First-principles data

We ran r²SCAN on a vacant oxygen site neighboring a nitrogen atom occupying an oxygen lattice site in c-In2O3 (charge +1) and found that its partial charge q from Bader analysis of one In atom 1.8 Å away from the defect center, the lower in signed value of 2 types there is 1.73 e, its net Bader charge of one indium atom located 1.8 Å from the center of the defect, for the higher-valued of 2 kinds of site there is 1.79 e, its average net Bader charge of 2 oxygen atoms at a distance of 2.8 Å from the defect centre is -1.28 e, its In Bader charge (one atom, 3.0 Å from the defect center) is 1.88 e, its O Bader charge (one atom, 3.0 Å from the defect center) is -1.29 e and its average net Bader charge of 2 oxygen atoms at a distance of 3.1 Å from the defect centre is -1.28 e.
We ran r²SCAN on a vacant oxygen site neighboring a lithium atom occupying a zinc lattice site in GaInO4Zn [P2/m, #10] (Ga and Zn ordered in rows, charge +1, on the O site with 1 Zn at 1.98 Å and 3 In at 2.15 to 2.17 Å, atom: In with 5 O at 2.10 to 2.21 Å, 2.4 Å from the defect) and found that its ground-state partial charge on indium from Bader analysis is 1.87 e and its Bader charge difference Δq of In (defective minus pristine crystal) is -0.07 e.
We ran r²SCAN on an extra In atom in amorphous WN (relaxed from the largest voids, mean over sites) (remark: a learned potential made the glass) and found that its QTAIM charge of In at the equilibrium position is 0.77 e, its atomic volume of In at its relaxed site from Bader analysis is 16.3 Å^3, its magnetic moment of In at rest is 0.0 μ_B and its distance from In to its nearest neighbor at rest is 2.26 Å.
When a native phosphorus interstitial in InP (charge -1) is calculated with r²SCAN, the average net Bader charge of 2 indium atoms at a distance of 4.7 Å from the defect centre is 0.83 e and the average net Bader charge of 2 indium atoms at a distance of 4.8 Å from the defect centre is 0.83 e.